a-In-Ga-O (cation ratio In:Ga = 2:1), In atom (bonded to 5 O; to 6 O without the defect; 3.67 Å from the defect) at an O vacancy holding one H (charge -1; as H on metal; the missing O was bonded to 2 In and 2 Ga; nearest metals In at 1.9 Å, Ga at 2.1 Å, In at 2.2 Å, Ga at 2.3 Å and Ga at 3.4 Å) by r2SCAN (remark: not checked against measurements; a learned potential made the glass; it may ionize in a larger cell; metals trap two of the electrons, and in HSE06 such forms are almost never as stable as charge +1; includes a lasting rearrangement of the glass; without the cell's charged background, about 0.2 eV higher per unit of positive charge; with the core hole its sign may differ) => initial-state In 1s binding-energy shift (relative to its element's mean in the defect-free film) 0.44 eV, initial-state In 1s binding-energy shift (relative to the same atom without the defect) -0.11 eV
amorphous In-Ga-Zn-O (In:Ga:Zn = 5:1:6), In atom (bonded to 6 O and 1 H; to 6 O without the defect; 2.08 Å from the defect) at interstitial H (charge -1; as H on metal; nearest metals In at 1.9 Å, In at 2.1 Å, Zn at 2.7 Å, Zn at 2.9 Å and In at 3.1 Å) by r2SCAN (remark: not checked against measurements; a learned potential made the glass; usually not the lowest form at this charge; without the cell's charged background, about 0.2 eV higher per unit of positive charge; with the core hole its sign may differ) => initial-state In 1s binding-energy shift (relative to its element's mean in the defect-free film) -0.09 eV, initial-state In 1s binding-energy shift (relative to the same atom without the defect) -0.10 eV